Simulation summary

gas-phase electron-impact dissociative ionization Ir(NH3) + e⁻ → Ir⁺ + NH3 + 2e⁻ | r2SCAN-D4//ωB97X-D3(BJ) (remark: not checked against measurements; a ground state's spin is unsure) | thermochemical threshold Eth(0 K) 9.87 eV
the gas-phase dissociative ionization e⁻ + Si(vinyl)F → SiF + C2H3⁺ + 2 e⁻ | ωB97M-V//ωB97X-D3(BJ) (remark: not checked against measurements) | thermochemical threshold Eth(0 K) 12.18 eV
gas-phase dissociative ionization e⁻ + GeCl2(OtBu) → GeCl2⁺ + OtBu + 2 e⁻ | PBE0-D3(BJ)//ωB97X-D3(BJ) (remark: not checked against measurements) | thermochemical threshold Eth(0 K) 11.76 eV
dissociative electron ionisation of an isolated BHBr molecule into BBr⁺, atomic hydrogen and 2 outgoing electrons | r2SCAN-D4//ωB97X-D3(BJ) (remark: not checked against measurements) | thermochemical threshold Eth(0 K) 12.37 eV
the gas-phase dissociative ionization e⁻ + SnEt3Cl → SnEt3 + Cl⁺ + 2 e⁻ | r2SCAN-D4//ωB97X-D3(BJ) (remark: not checked against measurements) | thermochemical threshold Eth(0 K) 17.25 eV
the gas-phase dissociative electron attachment e⁻ + WSCl → WCl⁻ + S | PBE0-D3(BJ)//ωB97X-D3(BJ) (remark: not checked against measurements) | thermochemical threshold Eth(0 K) 4.13 eV
gas-phase ion-pair formation e⁻ + SiCl(NMe2)2 → Si(NMe2)2⁺ + Cl⁻ + e⁻ | ωB97M-V//ωB97X-D3(BJ) (remark: not checked against measurements) | thermochemical threshold Eth(0 K) 6.77 eV
gas-phase dissociative ionization e⁻ + GeCl3(SMe) → GeCl2(SMe)⁺ + Cl + 2 e⁻ | ωB97M-V//ωB97X-D3(BJ) (remark: not checked against measurements) | thermochemical threshold Eth(0 K) 11.43 eV
gas-phase dissociative ionization e⁻ + 1-C4H8 → CH3CHCHCH2 + H⁺ + 2 e⁻, parent molecule: 1-butene | ωB97M-V//ωB97X-D3(BJ) | thermochemical threshold Eth(0 K) 16.99 eV
gas-phase ion-pair formation e⁻ + SiMe(OEt)2 → SiMe(OEt)⁺ + OEt⁻ + e⁻ | PBE0-D3(BJ)//ωB97X-D3(BJ) (remark: not checked against measurements) | thermochemical threshold Eth(0 K) 9.47 eV
gas-phase dissociative ionization e⁻ + TiCp(NH2)3 → TiCp(NH2)2⁺ + NH2 + 2 e⁻ | PBE0-D3(BJ)//ωB97X-D3(BJ) (remark: not checked against measurements) | thermochemical threshold Eth(0 K) 9.28 eV
gas-phase ion-pair formation e⁻ + SiMe3(dmae) → SiMe2(dmae)⁺ + CH3⁻ + e⁻, dmae: 2-dimethylaminoethoxo | B2GP-PLYP-D3(BJ)//ωB97X-D3(BJ) (remark: not checked against measurements) | thermochemical threshold Eth(0 K) 7.65 eV
the gas-phase dissociative ionization e⁻ + Sn(iPr)(NMe2)3 → Sn(iPr)(NMe2)2 + NMe2⁺ + 2 e⁻ | r2SCAN-D4//ωB97X-D3(BJ) (remark: not checked against measurements; a ground state's spin is unsure; the ion is taken intact, though it has a lower isomer) | thermochemical threshold Eth(0 K) 10.67 eV
GeH3⁺ + OH + 2e⁻ channel in electron ionization of gas-phase GeH3(OH) | PBE0-D3(BJ)//ωB97X-D3(BJ) (remark: not checked against measurements) | thermochemical threshold Eth(0 K) 12.10 eV
the gas-phase dissociative ionization e⁻ + SO2(OH) → SO2⁺ + OH + 2 e⁻ | PBE0-D3(BJ)//ωB97X-D3(BJ) (remark: not checked against measurements) | thermochemical threshold Eth(0 K) 13.57 eV
dissociative electron attachment to gas-phase TeO2(OH) yielding O⁻ and TeO(OH) | ωB97M-V//ωB97X-D3(BJ) (remark: not checked against measurements) | thermochemical threshold Eth(0 K) 1.03 eV
the gas-phase dissociative electron attachment e⁻ + CHFCl → CHCl⁻ + F | PBE0-D3(BJ)//ωB97X-D3(BJ) (remark: not checked against measurements) | thermochemical threshold Eth(0 K) 3.71 eV
the gas-phase dissociative ionization e⁻ + CO → C + O⁺ + 2 e⁻ | r2SCAN-D4//ωB97X-D3(BJ) (remark: not checked against measurements) | thermochemical threshold Eth(0 K) 24.61 eV
the gas-phase dissociative electron attachment e⁻ + IrH(PF3)3 → IrH(PF3)2⁻ + PF3 | ωB97M-V//ωB97X-D3(BJ) (remark: not checked against measurements) | thermochemical threshold Eth(0 K) 0.05 eV
electron-induced dipolar dissociation of gaseous AsOCl2 into Cl⁻ and AsOCl⁺ | CCSD(T)//ωB97X-D3(BJ) (remark: not checked against measurements) | thermochemical threshold Eth(0 K) 8.48 eV
gas-phase reaction e + GaH3(OH2) → GaH3⁺ + H2O + 2e (dissociative ionization, cation as a weakly bound fragment complex) | PBE0-D3(BJ)//ωB97X-D3(BJ) (remark: not checked against measurements) | thermochemical threshold Eth(0 K) 10.55 eV
the gas-phase dissociative electron attachment e⁻ + HfCl4(NHMe2) → HfCl4⁻ + HNMe2 | PBE0-D3(BJ)//ωB97X-D3(BJ) (remark: not checked against measurements) | thermochemical threshold Eth(0 K) -0.03 eV
the gas-phase dissociative ionization e⁻ + IrBr(CO)3 → IrBr(CO)2⁺ + CO + 2 e⁻ | B2GP-PLYP-D3(BJ)//ωB97X-D3(BJ) (remark: not checked against measurements) | thermochemical threshold Eth(0 K) 11.05 eV
gas-phase dissociative ionization e⁻ + BMe3(OH2) → BMe3 + H2O⁺ + 2 e⁻ | r2SCAN-D4//ωB97X-D3(BJ) (remark: not checked against measurements) | thermochemical threshold Eth(0 K) 12.42 eV
the gas-phase dissociative electron attachment e⁻ + Y(SH)2 → Y(SH) + SH⁻ | ωB97M-V//ωB97X-D3(BJ) (remark: not checked against measurements) | thermochemical threshold Eth(0 K) 1.26 eV
electron-induced dipolar dissociation of gaseous BH2F into F⁻ and BH2⁺ | PBE0-D3(BJ)//ωB97X-D3(BJ) (remark: not checked against measurements) | thermochemical threshold Eth(0 K) 12.32 eV
the gas-phase dissociative electron attachment e⁻ + Ru(allyl)2(CO) → Ru(allyl)(CO) + allyl⁻ | ωB97M-V//ωB97X-D3(BJ) (remark: not checked against measurements) | thermochemical threshold Eth(0 K) 2.30 eV
the gas-phase ion-pair formation e⁻ + Nb(O)H2 → NbH2⁺ (rearranged) + O⁻ + e⁻ | CCSD(T)//ωB97X-D3(BJ) (remark: not checked against measurements; some of this molecule's thresholds have a large triples correction) | thermochemical threshold Eth(0 K) 13.67 eV
the gas-phase dissociative ionization e⁻ + As(SH)3 → As(SH)2 + SH⁺ + 2 e⁻ | PBE0-D3(BJ)//ωB97X-D3(BJ) (remark: not checked against measurements) | thermochemical threshold Eth(0 K) 12.81 eV
dissociative electron attachment to gas-phase InCl2(PH3) yielding Cl⁻ and InCl(PH3) | r2SCAN-D4//ωB97X-D3(BJ) (remark: not checked against measurements) | thermochemical threshold Eth(0 K) -1.25 eV
gas-phase dissociative ionization e⁻ + PH2(NHtBu) → PH2⁺ + NHtBu + 2 e⁻ | B2GP-PLYP-D3(BJ)//ωB97X-D3(BJ) (remark: not checked against measurements) | thermochemical threshold Eth(0 K) 12.81 eV
the gas-phase ion-pair formation e⁻ + CoCp(CO)(N2) → Co(CO)(N2)⁺ + Cp⁻ + e⁻ | ωB97M-V//ωB97X-D3(BJ) (remark: not checked against measurements; a ground state's spin is unsure) | thermochemical threshold Eth(0 K) 7.65 eV